Simulation summary

Ga2O3 with an amorphous structure, Ga atom (neighbours O at 1.85, 1.85, 1.88 and 1.90 Å; nearest metal Ga at 2.95 Å; 4.99 Å from the defect) at an O vacancy (charge +1; the missing O was bonded to 3 Ga; nearest metals Ga at 1.7 Å, Ga at 2.1 Å, Ga at 2.4 Å, Ga at 3.2 Å and Ga at 3.4 Å) | DFT (r2SCAN) (remark: not checked against measurements; a learned potential made the glass; this method's Ga and In couplings were 30 to 70% too small in two measured radicals; the isotropic part lacks core polarization; this form is never the stable one in HSE06) | isotropic ⁶⁹Ga hyperfine coupling 117 MHz | principal ⁶⁹Ga hyperfine value (smallest in size) 114 MHz | principal ⁶⁹Ga hyperfine value (middle in size) 114 MHz | principal ⁶⁹Ga hyperfine value (largest in size) 122 MHz
otherwise H-covered Si(001)-2×1, reaction Cl* + H* → HCl(g) (recombinative desorption) at the two atoms of one dimer (Si-Cl and C-H), 2.36 nm² cell | transition-state theory on ωB97M-V//r2SCAN+rVV10 (remark: r2SCAN+rVV10 missed its lab check on barriers; a lower path may exist; the products lie above the transition state) | log10 of the rate constant of crossing the barrier in s⁻¹ (400 °C) -8.9 | log10 of the rate constant of crossing the barrier in s⁻¹ (600 °C) -3.6 | log10 of the rate constant of crossing the barrier in s⁻¹ (800 °C) -0.3 | log10 of the rate constant of crossing the barrier in s⁻¹ (1000 °C) 2.0
α-alumina, Al_{i}, ground-state configuration in each charge state | hybrid DFT (HSE06) (remark: not checked against measurements) | change in formation energy at a hydrostatic volume change of -1.5% (charge +3, Fermi level at the valence band top) 319 meV | change in formation energy at a hydrostatic volume change of +1.5% (charge +3, Fermi level at the valence band top) -312 meV | change in formation energy at -2% biaxial strain in the (001) plane (charge +3, Fermi level at the valence band top) 428 meV | change in formation energy at +2% biaxial strain in the (001) plane (charge +3, Fermi level at the valence band top) 275 meV | change in formation energy at -1% strain under uniaxial stress along [100] (charge +3, Fermi level at the valence band top) 74 meV | change in formation energy at +1% strain under uniaxial stress along [100] (charge +3, Fermi level at the valence band top) 45 meV
amorphous SiO2 with a methylated surface, used as a model of SiOCH, having 2.8 Si-CH3 and 1.4 OH per square nanometer, H2 adsorbed on a full inhibitor layer of bis(dimethylamino)dimethylsilane (bound by SiMe2(NMe2)2 + H* → SiC4H12N* + C2H7N; 0.7 per nm²), cell footprint 1.45 nm², gas pressure set to 10 Pa | transition-state theory on r2SCAN+rVV10 (remark: this method missed its lab check on layers' densities and losses; one patch of a glass that a learned potential made; the slab may have a lower form) | log10 of the equilibrium fractional coverage by the intact molecule, ignoring reactions (250 °C) -7.7